At the r2SCAN+U level, monoclinic CaMn(SO<sub>4</sub>)<sub>2</sub> (C2/m) shows a number of electrons in occupied 3d states per Mn atom of 5.1, a barycentre of the filled part of the Mn 3d band referenced to the valence band edge E<sub>v</sub> of -1.99 eV, a number of electrons in occupied 3p states per S atom of 1.2, a barycentre of the filled part of the S 3p band referenced to the valence band edge E<sub>v</sub> of -7.22 eV, a number of electrons in occupied 2p states per O atom of 5.0 and a barycentre of the filled part of the O 2p band referenced to the valence band edge E<sub>v</sub> of -3.97 eV.

At the DFT (r2SCAN) level, orthorhombic Sr<sub>2</sub>Ag<sub>3</sub>Zn<sub>5</sub> (Ibam) shows a number of electrons in occupied 4d states per Ag atom of 9.9, a normalized first moment of the occupied Ag 4d projected density of states about E<sub>F</sub> of -5.13 eV, a number of electrons in occupied 3d states per Zn atom of 10 and a normalized first moment of the occupied Zn 3d projected density of states about E<sub>F</sub> of -7.49 eV.

At the r2SCAN+rVV10 level, rhombohedral Na<sub>2</sub>SnGeBr<sub>6</sub> (R3) shows a number of electrons in occupied 4p states per Br atom of 5.5 and a barycentre of the filled part of the Br 4p band referenced to the valence band edge E<sub>v</sub> of -2.39 eV.

At the r2SCAN+rVV10 level, C9H10EuN3O9 (P-1, triclinic) shows a number of electrons in occupied 5d states per Eu atom of 1.1, a barycentre of the filled part of the Eu 5d band referenced to the valence band edge E<sub>v</sub> of -4.31 eV, a number of electrons in occupied 4f states per Eu atom of 6.2, a barycentre of the filled part of the Eu 4f band referenced to the valence band edge E<sub>v</sub> of -1.14 eV, a number of electrons in occupied 2p states per C atom of 2.5 and a barycentre of the filled part of the C 2p band referenced to the valence band edge E<sub>v</sub> of -5.03 eV.

According to DFT (r2SCAN), Y2Zn6Al (C2/m) has a number of electrons in occupied 4d states per Y atom of 2.7, a normalized first moment of the occupied Y 4d projected density of states about E<sub>F</sub> of -2.05 eV, a number of electrons in occupied 3d states per Zn atom of 10, a normalized first moment of the occupied Zn 3d projected density of states about E<sub>F</sub> of -7.53 eV, a number of electrons in occupied 3p states per Al atom of 3.1 and a normalized first moment of the occupied Al 3p projected density of states about E<sub>F</sub> of -2.88 eV.

According to DFT (r2SCAN), hexagonal Nb<sub>4</sub>GeB<sub>2</sub>As (P-6m2) has a number of electrons in occupied 2p states per B atom of 2.4, a normalized first moment of the occupied B 2p projected density of states about E<sub>F</sub> of -2.96 eV, a number of electrons in occupied 4s states per As atom of 1.5, a normalized first moment of the occupied As 4s projected density of states about E<sub>F</sub> of -11.71 eV, a number of electrons in occupied 4p states per As atom of 3.5 and a normalized first moment of the occupied As 4p projected density of states about E<sub>F</sub> of -3.75 eV.

According to DFT (r2SCAN), tetragonal Y<sub>2</sub>Ir<sub>5</sub>SnSi<sub>2</sub> (P4/mbm) has a number of electrons in occupied 5p states per Sn atom of 2.7, a normalized first moment of the occupied Sn 5p projected density of states about E<sub>F</sub> of -4.19 eV, a number of electrons in occupied 3p states per Si atom of 2.7 and a normalized first moment of the occupied Si 3p projected density of states about E<sub>F</sub> of -5.21 eV.

At the r2SCAN+rVV10 level, orthorhombic Ca<sub>2</sub>ZnSb<sub>2</sub> (Ibam) shows a number of electrons in occupied 3d states per Zn atom of 10, a normalized first moment of the occupied Zn 3d projected density of states about E<sub>F</sub> of -7.77 eV, a number of electrons in occupied 5s states per Sb atom of 1.8, a normalized first moment of the occupied Sb 5s projected density of states about E<sub>F</sub> of -9.20 eV, a number of electrons in occupied 5p states per Sb atom of 4.8 and a normalized first moment of the occupied Sb 5p projected density of states about E<sub>F</sub> of -2.15 eV.

According to DFT (r2SCAN), orthorhombic Ti<sub>2</sub>Bi (Cmcm) has a number of electrons in occupied 3d states per Ti atom of 3.0, a normalized first moment of the occupied Ti 3d projected density of states about E<sub>F</sub> of -1.43 eV, a number of electrons in occupied 6s states per Bi atom of 1.6, a normalized first moment of the occupied Bi 6s projected density of states about E<sub>F</sub> of -11.97 eV, a number of electrons in occupied 6p states per Bi atom of 3.7 and a normalized first moment of the occupied Bi 6p projected density of states about E<sub>F</sub> of -3.82 eV.

According to r2SCAN+rVV10, monoclinic C<sub>9</sub>H<sub>7</sub>AgBF<sub>4</sub>N<sub>7</sub> (P2<sub>1</sub>/m) has a number of electrons in occupied 2p states per N atom of 3.3, a barycentre of the filled part of the N 2p band referenced to the valence band edge E<sub>v</sub> of -5.48 eV, a number of electrons in occupied 1s states per H atom of 0.7, a barycentre of the filled part of the H 1s band referenced to the valence band edge E<sub>v</sub> of -7.22 eV, a number of electrons in occupied 2p states per F atom of 5.6 and a barycentre of the filled part of the F 2p band referenced to the valence band edge E<sub>v</sub> of -4.96 eV.

At the r2SCAN+rVV10 level, triclinic HgGeF<sub>5</sub> (P-1) shows a number of electrons in occupied 2p states per F atom of 5.6 and a barycentre of the filled part of the F 2p band referenced to the valence band edge E<sub>v</sub> of -3.89 eV.

According to DFT (r2SCAN), monoclinic V<sub>11</sub>FeB<sub>8</sub> (P2/m) has a number of electrons in occupied 3d states per V atom of 3.9, a normalized first moment of the occupied V 3d projected density of states about E<sub>F</sub> of -2.15 eV, a number of electrons in occupied 3d states per Fe atom of 6.7, a normalized first moment of the occupied Fe 3d projected density of states about E<sub>F</sub> of -2.62 eV, a number of electrons in occupied 2p states per B atom of 2.7 and a normalized first moment of the occupied B 2p projected density of states about E<sub>F</sub> of -3.78 eV.

At the r2SCAN+rVV10 level, trigonal Li<sub>2</sub>Hf(BO<sub>3</sub>)<sub>2</sub> (P-3) shows a number of electrons in occupied 5d states per Hf atom of 1.6, a barycentre of the filled part of the Hf 5d band referenced to the valence band edge E<sub>v</sub> of -3.43 eV, a number of electrons in occupied 2p states per B atom of 1.1, a barycentre of the filled part of the B 2p band referenced to the valence band edge E<sub>v</sub> of -4.19 eV, a number of electrons in occupied 2p states per O atom of 5.0 and a barycentre of the filled part of the O 2p band referenced to the valence band edge E<sub>v</sub> of -2.43 eV.

According to DFT (r2SCAN), SrMg2Ir2B (P4/mmm) has a number of electrons in occupied 5d states per Ir atom of 8.3, a normalized first moment of the occupied Ir 5d projected density of states about E<sub>F</sub> of -3.12 eV, a number of electrons in occupied 2p states per B atom of 2.7 and a normalized first moment of the occupied B 2p projected density of states about E<sub>F</sub> of -4.21 eV.

According to DFT (r2SCAN), tetragonal Sr<sub>2</sub>Pd<sub>4</sub>ZnGe<sub>3</sub> (P-4m2) has a number of electrons in occupied 4p states per Ge atom of 3.2 and a normalized first moment of the occupied Ge 4p projected density of states about E<sub>F</sub> of -2.94 eV.

At the r2SCAN+rVV10 level, monoclinic KHgCdCl<sub>5</sub> (C2/c) shows a number of electrons in occupied 3p states per Cl atom of 5.7 and a barycentre of the filled part of the Cl 3p band referenced to the valence band edge E<sub>v</sub> of -1.40 eV.

According to DFT (r2SCAN), Ca2MgCu2 (Immm) has a number of electrons in occupied 3d states per Cu atom of 9.9 and a normalized first moment of the occupied Cu 3d projected density of states about E<sub>F</sub> of -2.98 eV.

At the r2SCAN+rVV10 level, orthorhombic Ba<sub>3</sub>P<sub>2</sub>O (Pbam) shows a number of electrons in occupied 5p states per Ba atom of 5.9, a barycentre of the filled part of the Ba 5p band referenced to the valence band edge E<sub>v</sub> of -13.35 eV, a number of electrons in occupied 3p states per P atom of 4.4, a barycentre of the filled part of the P 3p band referenced to the valence band edge E<sub>v</sub> of -2.27 eV, a number of electrons in occupied 2p states per O atom of 5.3 and a barycentre of the filled part of the O 2p band referenced to the valence band edge E<sub>v</sub> of -2.85 eV.

According to DFT (r2SCAN), thulium nickel germanide (TmNi2Ge2) (I4/mmm) has a number of electrons in occupied 4p states per Ge atom of 3.1 and a normalized first moment of the occupied Ge 4p projected density of states about E<sub>F</sub> of -3.77 eV.

According to DFT (r2SCAN), cubic AgAl<sub>5</sub>S<sub>8</sub> (F-43m) has a number of electrons in occupied 4d states per Ag atom of 9.7, a barycentre of the filled part of the Ag 4d band referenced to the valence band edge E<sub>v</sub> of -3.10 eV, a number of electrons in occupied 3p states per Al atom of 1.6, a number of electrons in occupied 3p states per S atom of 4.7 and a barycentre of the filled part of the S 3p band referenced to the valence band edge E<sub>v</sub> of -3.23 eV.

According to r2SCAN+rVV10, orthorhombic SrIn<sub>2</sub>SnBi<sub>2</sub> (Pmc2<sub>1</sub>) has a number of electrons in occupied 5s states per In atom of 1.6, a normalized first moment of the occupied In 5s projected density of states about E<sub>F</sub> of -4.59 eV, a number of electrons in occupied 5p states per In atom of 1.6, a number of electrons in occupied 5s states per Sn atom of 1.7, a normalized first moment of the occupied Sn 5s projected density of states about E<sub>F</sub> of -6.90 eV and a number of electrons in occupied 5p states per Sn atom of 2.5.

According to DFT (r2SCAN), monoclinic Mg<sub>8</sub>PtSi<sub>2</sub> (C2/m) has a number of electrons in occupied 5d states per Pt atom of 9.5, a normalized first moment of the occupied Pt 5d projected density of states about E<sub>F</sub> of -3.65 eV, a number of electrons in occupied 3p states per Si atom of 4.4 and a normalized first moment of the occupied Si 3p projected density of states about E<sub>F</sub> of -2.97 eV.

At the DFT (r2SCAN) level, monoclinic Ba<sub>2</sub>PdPtAu<sub>6</sub> (C2/m) shows a number of electrons in occupied 5d states per Au atom of 9.8 and a normalized first moment of the occupied Au 5d projected density of states about E<sub>F</sub> of -4.44 eV.

At the r2SCAN+rVV10 level, Y5ZrSb6 (C2/m) shows a number of electrons in occupied 4d states per Y atom of 2.0, a number of electrons in occupied 4d states per Zr atom of 2.9, a normalized first moment of the occupied Zr 4d projected density of states about E<sub>F</sub> of -2.73 eV, a number of electrons in occupied 5s states per Sb atom of 1.5, a normalized first moment of the occupied Sb 5s projected density of states about E<sub>F</sub> of -9.59 eV and a number of electrons in occupied 5p states per Sb atom of 3.9.